Computed values

Formula  Symmetry  System  Theory  Remark  Highest optical phonon frequency at Γ [cm⁻¹]
Cd$_2$SnPbAs$_4$  I$\bar{4}$2m  -  GGA-PBEsol  without LO-TO splitting  216
Hf2GaAl3  R-3m  -  HSE06  without LO-TO splitting  476
1T-GeTe2  P-3m1  -  r2SCAN+rVV10  without LO-TO splitting  165
Pt$_8$AgAu  P2/m  -  EAM (force field)  without LO-TO splitting  192
NaO$_2$F$_2$  C2/m  -  GGA-PBEsol  without LO-TO splitting  1629
CuInC$_4$N$_4$  P$\bar{4}$3m  -  GGA-PBEsol  doubtful: two programs disagree under PBEsol; without LO-TO splitting  2223
bismuth oxysulphide  P$\bar{3}$m1  -1% equibiaxial strain in (0001)  HSE06  without LO-TO splitting  391
cadmium selenate  Pmn2$_1$  -  r²SCAN  without LO-TO splitting  896
Au$_3$PS$_4$  I$\bar{4}$2m  -  GGA-PBEsol  without LO-TO splitting  421
MgHgS$_2$  P$\bar{4}$m2  -  GGA-PBEsol  without LO-TO splitting  346
A15 Nb3Pt  Pm-3n  -  GGA-PBEsol  without LO-TO splitting  271
BeCu$_2$BrCl$_3$  Cm  -2.4% equibiaxial strain in (010)  GGA-PBEsol  without LO-TO splitting  554
Au$_2$Ga$_2$GeO$_6$  C2/m  external pressure of 9 GPa  r²SCAN  without LO-TO splitting  741
SnGe  C2/m  external pressure of 4 GPa  GGA-PBEsol  without LO-TO splitting  285
calcium dioxide  Pna2$_1$  -2% equibiaxial strain in (001)  GGA-PBEsol  without LO-TO splitting  886
Y$_2$MgAl  P4/mmm  -  HSE12s  without LO-TO splitting  237